Simulation summary

Compound	Space group	Case	Theory	Result
Ca2Ir4ZnSi3	P-4m2	-	PET-OMAD-S (machine-learned potential)	GH 52.65 GPa; E_Hill 141.9 GPa; stiffness matrix element C11 222.3 GPa; stiffness matrix element C12 110.8 GPa; stiffness matrix element C13 126.8 GPa; stiffness matrix element C33 227.2 GPa
Cu2CdSnS3Se	Cm	Cm order with 50% unlike pairs	r2SCAN meta-GGA	mass per unit volume 4.986 g/cm³; average nearest-neighbor distance 2.348 Å; a-axis length 11.16 Å; cell parameter along the b axis 8.021 Å; lattice parameter c 7.934 Å; β (conventional cell) 90.33 deg
rhombohedral RuPd₂Si₄	R3̄m	with the lattice vectors of RuNi₂Si₄	r2SCAN meta-GGA	average nearest-neighbor distance 2.325 Å; mean Pd-site bond distance (CN = 8) 2.405 Å
rhombohedral Pb₇S₆Se	R3̄	-	DFT (PBEsol)	cell volume per atom 26.1 Å^3/atom
monoclinic CuCdAlSe₃	Cm	with the lattice vectors of CuCdAlS₃	evGW0@r²SCAN	calculated min. direct gap 1.761 eV
tetragonal ZrCrIr₆	P4/mmm	-	MACE-MPA-0 (machine-learned potential)	lowest Γ-point phonon frequency excluding acoustic modes (imaginary reported as negative) 103.9 cm⁻¹
hexagonal CaCdPH	P6₃mc	-	AK13	mean clamped-ion dielectric constant 6.538; zero-frequency electronic refractive index (directional average) 2.557; linear birefringence (e-ray index minus o-ray index) -0.261
orthorhombic Cr₃Zn	Cmmm	with the lattice vectors of Cr₃Cu	HSE06 hybrid DFT	calculated band-gap energy 0.00 eV